DFT-PBEsol gives tetragonal InNi4Sn6(100) surface [I-42m, #121] (10.1 Å film) a workfunction of 4.43 eV.
DFT (LDA) predicts that cubic Cr4MnTi3 [Im-3m, #229] has a theoretical energy band gap of 0.00 eV.
r2SCAN+rVV10 predicts that a (110) slab of orthorhombic cobalt chromate (CoCrO4) [Cmcm, #63] (13.4 Å film) has a largest local spin magnetic moment μ_spin of 2.683 μB.
HSEsol gives a neutral missing S atom (site 1 of 3) in a sheet of ordered PtS1.5Se0.5 (36-atom cell) (remark: doubtful) an ionisation energy of 6.00 eV.
r2SCAN+SOC gives a B atom occupying a S lattice site (site 1 of 2) in rhombohedral CP3S4Y8 [R-3m, #166] (1 in 8) a mean density of states in a window of roughly ±0.4 eV centred on E_F of 0.211 states/eV per atom.
DFT-PBEsol predicts that rhombohedral F6ReSr [R-3, #148] has a lattice constant a of 6.060 Å and a lattice parameter c of 15.06 Å.
SOGGA11 gives triclinic Ni2PtS2SeTe3 [P1, #1] (remark: doubtful: it includes the strain energy of another functional's geometry) an energy of mixing ΔE_mix (reference states: PtNi2Te3Se3 and PtNi2Te3S3, both in space group R3) of 5.918 meV/atom.
DFT-r2SCAN gives the (001) surface of BaZnSe2 [Pnma] (22.8 Å film) an ionisation energy of 5.11 eV.
DFT-HSE06 predicts that triclinic Ga2Mg5Rh4(001) surface [P-1, #2] (22.4 Å film) has a theoretical energy band gap of 0.00 eV.
HSE06+D3(BJ) predicts that a neutral missing Ta atom in trigonal S2Se4Sn2Ta [P3m1, #156] (36-atom cell) has a mean density of states in a window of roughly ±0.4 eV centred on E_F of 0.157 states/eV per atom.
DFT-HSE06 gives a Ga atom occupying a Pt lattice site in trigonal In3Pt2 [P-3m1, #164] (1 in 12) a mean density of states in a window of roughly ±0.4 eV centred on E_F of 0.201 states/eV per atom.
DFT-PBEsol predicts that triclinic FeMn2Ni4Pd4Pt [P1, #1] has a total magnetic moment per atom of 1.20 μ_B/atom.
r2SCAN+SOC gives cubic BaSiSr(110) surface [F-43m, #216] (13.6 Å film) a theoretical minimum direct band gap of 0.345 eV.
PET-OMat-S (machine-learned potential) predicts that tetragonal SSeSn4Te2 [P4mm, #99] has a mean atomic volume of 29.9 Å³ per atom.
DFT-r2SCAN predicts that Mg3Hg2Se5 [I-4m2] has a conduction-band effective mass of 0.15 m₀.
r2SCAN+rVV10 gives a neutral missing Se atom (next to 2 Ti and 1 W) in orthorhombic MoSe8TiW2 [Pmm2, #25] (24-atom cell) an avg. 1NN radial relaxation around the defect (+ outward, − inward) of 0.242 Å and a maximum change in position of a host atom of 0.488 Å.